3R-molybdenum disulphide, Pt_Mo defect by hybrid DFT (HSE06) (remark: spin-orbit coupling matters here, and is left out; less sure for a partly filled d or f shell) => E(0/−) - E_VBM 0.53 eV, E_CBM - E(0/−) 0.76 eV
ruthenium metal (Ru) (space group No. 194), periodically ordered alloy containing 1 Pt_Ru per 16 Ru lattice sites, neutral Ru15Pt cell of symmetry P-6m2, in tension along [0001], other stresses relaxed by DFT (r2SCAN) => elastic strain energy per atom under a tensile strain of 1% 2.4 meV per atom, elastic strain energy per atom under a tensile strain of 2.5% 14.5 meV per atom, elastic strain energy per atom under a tensile strain of 5% 55.3 meV per atom, elastic strain energy per atom under a tensile strain of 7.5% 117.5 meV per atom, elastic strain energy per atom under a tensile strain of 8.8% 154.6 meV per atom, elastic strain energy per atom under a tensile strain of 10% 193.7 meV per atom
monoclinic HfO2 (space group P21/c), Al on Hf's site next to W on Hf's site, charge -1, spin 1, about C1 symmetry, nucleus: Hf with 7 O at 2.02 to 2.32 Å, 3.35 Å from the atom with the most spin by r2SCAN on HSE06 geometries => Voronoi atomic spin population ρ 0.005 electrons
gallium(III) arsenide (GaAs) (space group No. 216), vacancy on the As sublattice at the Ga core of the vacancy-type Frank partial, Burgers vector 1/3⟨111⟩, line along ⟨110⟩, fault plane (111), lowest core structure found, one defect per 16.0 Å of line by dielectric-dependent r2SCAN hybrid on r2SCAN geometries (remark: the same calculation in r2SCAN missed its lab check in Si; includes the potential of a charged line, which depends on the cell; may include the metastable core's own relaxation) => defect–dislocation interaction energy at EF = Eg/2 above the VBM, attraction counted as positive, charge -1 at the core and +1 in bulk 2.15 eV
gas-phase ligand exchange Ni(tmeda)Cl2 + Al(C2H5)3 → Ni(tmeda)(C2H5)Cl + Al(C2H5)2Cl, tmeda: tetramethylethylenediamine by PBE0-D3(BJ)//ωB97X-D3(BJ) (remark: not checked against measurements; a ground state's spin is unsure) => heat of reaction ΔH at 298 K 22.7 kJ mol⁻¹
Si(OEt)4 adsorbed on fluorinated anatase TiO2(101), with 5.2 terminal F and 5.2 bridging F per nm², coverage 0.86 per nm², intact by r2SCAN+rVV10 (remark: the gap nearly closes, so it's sensitive to the cell and method) => substrate deformation energy E_def,sub 0.01 eV, molecular deformation energy on adsorption 0.04 eV, interaction energy (E_int) of the distorted fragments, adsorbate and surface -0.66 eV, E_ads,nl (nonlocal dispersion part of the adsorption energy) -0.53 eV
α-quartz silicon dioxide (space group No. 154), Hf_Si–Hf_Si complex, charge -1, spin 1/2, about C1 symmetry by hybrid DFT (HSE06) => total spin population on the Hf atoms 0.64 electrons, total spin population on the O atoms 0.35 electrons, total spin population on the Si atoms 0.01 electrons
reaction Rh(CH2CHCHCH2)(Cp)* → Rh(CH2CHCHCH)(Cp)* + H* on Rh(111) precovered with 7.6 CO per nm², 1.57 nm² cell by rev-vdW-DF2 (remark: this method missed its lab check on clean surfaces' barriers; only an estimate, as no saddle converged) => apparent activation energy relative to the gas-phase reactant -1.54 eV